Calculated properties

HSE06 on r2SCAN geometries predicts that an O atom (bonded to 2 In, 1 Ga and 1 Zn; 3.17 Å from the defect) at an O vacancy (charge +2; the missing O was bonded to 1 In and 1 Ga; nearest metals In at 2.4 Å, Ga at 2.5 Å, In at 3.0 Å, Ga at 3.3 Å and Zn at 3.3 Å) in low-density a-InGaZnO₄ model with ρ = 4.75 g·cm⁻³ (remark: such values missed their lab check; a learned potential made the glass; includes a lasting rearrangement of the glass) has a ¹⁷O NMR quadrupolar coupling parameter C_Q of 3.68 MHz.